First-principles data

* Au-Al compound Au2Al (#36): HSE06 formation energy per atom -0.32 eV/atom; vs experimental value: Au2Al (γ): formation enthalpy = -104.7 kJ/mol
* NbRb2SeI2Br3 (#42): LDA formation energy per atom -1.40 eV/atom